formula & symmetry & method & net moment [μB per atom] \\
\hline
ReO3-type FeF$_3$ & Pm$\bar{3}$m, no. 221 & r2SCAN+U & 0.00 \\
orthorhombic Mn$_3$Co$_4$AlC & Pmmm, no. 47 & r²SCAN & 1.49 \\